| compound | system | method | remark | dE_f/dε_∥ ((001) biaxial strain, tension positive, charge state +1, EF = E_VBM) [meV/%] | lowest slope of formation energy vs. tensile strain among defect orientations, uniaxial stress along [110], charge +1, Fermi level at the valence band maximum [meV/%] | maximum strain derivative of the defect formation energy over orientations, uniaxial tension along [110], charge state +1, Fermi level at the VBM [meV/%] |
|---|---|---|---|---|---|---|
| bixbyite indium sesquioxide | Tc on the In site (Tc_In), minimum-energy configuration at every charge state | DFT (r2SCAN) | the supercell may bias an open shell's anisotropy; not checked against measurements | 48 | 12 | 21 |